Computed values

crystal  system  method  remark  transition level above valence band of 4H-SiC (+2/0) [eV]  transition level below conduction band of 4H-SiC (+2/0) [eV]  transition level above valence band of amorphous SiO2 (+2/0) [eV]  transition level below conduction band of amorphous SiO2 (+2/0) [eV]
vacant O site near the boundary between a nitrided SiO2 film and the polar faces of the 4H polytype of SiC  defect 2.3 Å deep in amorphous SiO2 from interface no. 2, nitridated SiO2 on the C face of (000-1) 4H-SiC, at a site bound to 2 Si  HSE06  one site in one model; not converged with the cell's size; this method missed its lab check  1.06  2.08  3.35  4.13